* monoclinic Gd2O3 (space group C2/m): r2SCAN, with HSE06's ε∞ static dielectric constant 26.1; vs expt.: Gd2O3 (Ia-3): static permittivity 23
* tetragonal Co3Mn (space group I4/mmm): r2SCAN calculated band-gap energy 0.00 eV